Computed values

formula, system, functional, remark, height-matched single-line IR intensity gained per simulation cell [km/mol]
"dimerized Si(100) slab (2×1 reconstruction, one terminal H per dimer atom)", "gain peak (mostly the Si-H stretch of SiH bonded to three Si) in the infrared difference spectrum (after less before, reacting groups only, field normal to the surface, 20 cm-1 line width) of the step Si-H* + Si(nPr)Cl3 → Si-Si(nPr)Cl2* + HCl, slab model with a cell area of 1.2 nm²", r2SCAN+rVV10, not checked against measurements; the product may have lower forms, 14
OH-terminated amorphous SiO2 (4.1 OH nm⁻²), "gain peak (mostly the Si-O stretch of OH bonded to Si) in the infrared difference spectrum (after less before, reacting groups only, field normal to the surface, 20 cm-1 line width) of the step (O)2Hf(NEtMe)2* + H2O → (O)2Hf(NEtMe)(OH)* + HNEtMe (earlier: Hf(NEtMe)4 binds at O-H and loses NEtMe as HNEtMe, then the grafted group loses NEtMe as HNEtMe to another O-H), slab model with a cell area of 1.5 nm²", r2SCAN+rVV10, "not checked against measurements; one small patch, and a learned potential made the glass; the product may have lower forms", 35